crystal & symmetry & case & theory & remark & result \\
\hline
interstitial O in amorphous Ga2O3 & - & at a site where it rests at charge 0 as a peroxide ion, with O bonded to Ga at 1.89 Å, Ga at 2.02 Å, and O bonded to Ga at 1.88 Å, Ga at 2.05 Å & HISS & a learned potential made the glass; not checked against measurements, and a related check on crystals missed; a single hole may be bound too weakly; one site in one model & U_eff -1.15 eV \\
gallium(III) nitride & - & Mo interstitial (Mo$_{i}$), total spin moment of 2 μB in the +4 charge state and 3 μB in the +3 charge state, with a metastable structure in the +4 charge state & HISS & an unsure charge correction; the carrier changes its orbital on the way; such barriers missed their lab check, and real ones can be far lower & classical activation energy for electron capture at charge +4, from the CC diagram 1.72 eV; Marcus barrier for conduction-band electron capture by the +4 charge state 1.91 eV; hole capture barrier from Marcus theory (initial charge state +3) 0.04 eV \\
amorphous multicomponent oxide with In, Ga and Zn cations in a mole ratio of 3:1:1 & - & O atom (bonded to 1 In, 1 Ga and 1 Zn; 2.21 Å from the defect) at interstitial H (charge +1; as a hydroxyl; nearest metals Ga at 2.4 Å, Zn at 2.7 Å, Zn at 2.8 Å, Zn at 2.9 Å and Ga at 3.0 Å) & r²SCAN & not checked against measurements; a learned potential made the glass; without the cell's charged background, about 0.2 eV higher per unit of positive charge; with the core hole its sign may differ & initial-state contribution to the O 1s binding energy shift from the average over O atoms in the defect-free film -0.33 eV; O 1s binding energy shift in the initial-state approximation, relative to the same atom without the defect 0.17 eV \\
gas-phase dissociative ionization e⁻ + Fe(CO)4(SMe2) → Fe(CO)3(SMe2)⁺ + CO + 2 e⁻ & - & - & PBE0-D3(BJ)//ωB97X-D3(BJ) & not checked against measurements; the double hybrid and the other functionals disagree; a ground state's spin is unsure & minimum energy thermochemically required for the reaction at 0 K 7.87 eV \\
surface reaction Si$_{3}$H$_{8}$_ads + F_ads → SiH$_{3}$SiH$_{2}$SiH$_{2}$_ads + HF_ads on Ru/Si-terminated CsCl-structure RuSi(110) & - & - & harmonic transition-state theory on RPBE//rev-vdW-DF2 & an adsorbate has partly split; a lower minimum lies just before the saddle & log10 of the forward rate constant in s⁻¹ at 200 °C, per site at unit coverages -1.4; log10 of the forward rate constant in s⁻¹ at 300 °C, per site at unit coverages 1.1; log10 of the forward rate constant in s⁻¹ at 400 °C, per site at unit coverages 2.8 \\
amorphous multicomponent oxide with In, Ga and Zn cations in a mole ratio of 5:1:6 & - & O atom (neighbours Zn at 1.96 Å (which has 4 O), Zn at 1.99 Å (4 O), In at 2.05 Å (5 O); 3.53 Å from the defect) at an O vacancy (charge 0; the missing O was bonded to 2 In and 1 Ga; nearest metals Ga at 1.5 Å, In at 1.8 Å, Zn at 3.2 Å, In at 3.3 Å and Zn at 3.4 Å), broadened by 1 eV, energy scale aligned to the experimental peak of ZnO & r²SCAN with a full core hole & not checked against measurements; a learned potential made the glass; includes a lasting rearrangement of the glass & oxygen K-edge photoabsorption cross section at peak 1 of 4 0.94 Mb; oxygen K-edge photoabsorption cross section at peak 2 of 4 0.81 Mb; oxygen K-edge X-ray absorption cross section at peak 3 of 4 0.52 Mb; absolute height of the 4th of 4 oxygen K-edge XAS peaks 0.47 Mb \\
low-density non-crystalline InGaZnO$_{4}$ (mass density 5.24 g/cm³) & - & H atom (of a hydroxyl; nearest O at 0.964 and 2.64 Å; its O has Ga at 1.95 Å (which has 5 O), In at 2.28 Å (6 O)) at interstitial H (charge -1; as a hydroxyl; nearest metals Ga at 2.4 Å, Zn at 2.8 Å, In at 2.9 Å, Ga at 3.0 Å and Ga at 3.2 Å) & HSE06 on r²SCAN geometries & such values missed their lab check, which had only other elements; a learned potential made the glass; it may ionize in a larger cell; metals trap two of the electrons, and in HSE06 such forms are almost never as stable as charge +1; includes a lasting rearrangement of the glass & quadrupolar coupling C_Q(²H) 0.310 MHz; EFG asymmetry parameter η 0.05 \\
CH$_{3}$C overlayer on Mo(110) & - & supercell area of 1.12 nm² & RPBE//rev-vdW-DF2 & - & integral formation energy per adsorbate at 0.9 nm⁻², CH$_{4}$(g)/H$_{2}$(g) references 1.35 eV; integral formation energy per adsorbate at 1.8 nm⁻², CH$_{4}$(g)/H$_{2}$(g) references 1.33 eV; integral formation energy per adsorbate at 3.6 nm⁻², CH$_{4}$(g)/H$_{2}$(g) references 1.32 eV; integral formation energy per adsorbate at 5.3 nm⁻², CH$_{4}$(g)/H$_{2}$(g) references 1.52 eV; integral formation energy per adsorbate at 7.1 nm⁻², CH$_{4}$(g)/H$_{2}$(g) references 1.65 eV; integral formation energy per adsorbate at 8.0 nm⁻², CH$_{4}$(g)/H$_{2}$(g) references 1.84 eV \\
a free-standing (-101) film of 6 cation layers cut from monoclinic (P21/c) HfO2 & - & bare & HSE06 on r²SCAN+rVV10 geometries & this method missed its lab check; the k-mesh can miss a band edge & bulk-referenced ionization potential (average of the two surfaces) 7.49 eV \\
polar orthorhombic (Pca21) ZrO2 with Y on 6.25% of the cation sites, Ga on 6.25% of the cation sites and compensating vacancies on 3.12% of the O sites & - & stress-free, one quasi-random Zr28Y2Ga2O62 cell & HSE & not checked against measurements; the polar phase is strongly distorted & one third of the trace of the optical dielectric tensor 4.53 \\
Pca2_1 Hf$_{0.5}$Zr$_{0.5}$O$_{2}$ (101) slab in vacuum (8 cation layers) & - & polar axis c, Hf and Zr in alternate planes, with 1 × (O replaced by N on the positive face and O replaced by F on the negative face) per 37 Å² cell & r²SCAN+rVV10 & the same calculation in HSE06 missed its lab check; the k-mesh can miss a band edge & bulk-referenced ionization potential of the positively polarized surface 6.81 eV; ionisation energy from the bulk band edge (polarisation's negative face) 7.43 eV \\
YAl$_{3}$N$_{4}$ & Cm, monoclinic & C interstitial (C$_{i}$), ordered alloy, elemental reference states for all atomic chemical potentials & HSE & a lower state may be missing; not checked against measurements & formation energy at the VBM for charge state -1 5.84 eV; formation energy at the VBM for charge state -2 8.86 eV \\
indium(III) phosphide & F$\bar{4}$3m, cubic & sheared along [110] on (001), cell otherwise free to relax & RPBE & - & true shear stress at a shear strain of 21% 7.11 GPa; true shear stress at a shear strain of 24.5% 7.73 GPa; true shear stress at a shear strain of 28% 8.13 GPa; true shear stress at a shear strain of 29.9% 8.19 GPa; true shear stress at a shear strain of 31.5% 8.15 GPa; true shear stress at a shear strain of 33.2% 7.99 GPa \\
thermal (plasma-free) ALD of Ru on Ru(0001), Ru(CO)$_{5}$ + HCOOH chemistry & - & doses: 10 Pa for 2 s then 100 Pa for 10 s, with 5 s purges & a mean-field microkinetic model on r²SCAN+rVV10//rev-vdW-DF2 (worse than guessing on published processes) & this model missed its lab check; the model has no sink for the precursor's carbon, so any that stays limits growth; no sign that the precursor is stable & upper temperature limit of the ALD window (scanned from 50 to 400 °C) 75 °C \\
the aqueous equilibrium [VO2(OH)2]⁻ + HF ⇌ [VO2F(OH)]⁻ + H2O & - & - & r²SCAN-D4/SMD//B3LYP-D4 with 12 explicit outer waters & not checked against measurements, and ωB97M-V/SMD's mean absolute error on binding constants is 1.8 log units & common logarithm of the reaction equilibrium constant at 25 °C 2.4 \\
SiO$_{2}$ on fully strained Si$_{0.75}$Ge$_{0.25}$(001) (a$_{∥}$ = a_Si) & - & Si dangling bond (backed by two Si and one Ge, a model of the Pb1 centre) near the interface, 1.0 Å into the Si0.75Ge0.25 from interface 1, total charge 0, reaction: Si-H → bare Si + H in a nearby bond & RPBE + transition-state theory with a kT/h prefactor & one path at one site in one model; the same calculation in HSE06 missed its lab check & log10 of the zero-point-energy-corrected forward reaction frequency in Hz (s⁻¹) at 125 °C -16.9; log10 of the zero-point-energy-corrected forward reaction frequency in Hz (s⁻¹) at 400 °C -4.5; log10 of the backward rate constant in s⁻¹, including ZPE correction, at 125 °C 6.9; log10 of the backward rate constant in s⁻¹, including ZPE correction, at 400 °C 9.6 \\